Q: What does PBEsol (partly with r²SCAN force constants) + T-matrix and Boltzmann transport give for an In-for-C substitution in 4H-SiC (4H phase, 1×10²⁰ cm⁻³ defects on C h sites, charge state -1, without free-carrier scattering) (remark: the same calculation in r2SCAN missed its lab check on dopants that give free carriers; the defect's scattering is probably a little low; from a small supercell, whose images affect the defect strongly)?
A: The mean phonon-defect scattering rate (2 THz) is 3.3 ns⁻¹, the mean phonon-defect scattering rate (3 THz) is 220 ns⁻¹, the mean phonon-defect scattering rate (4 THz) is 150 ns⁻¹, the mean phonon-defect scattering rate (6 THz) is 58 ns⁻¹, the mean phonon-defect scattering rate (8 THz) is 160 ns⁻¹ and the mean phonon-defect scattering rate (12 THz) is 140 ns⁻¹.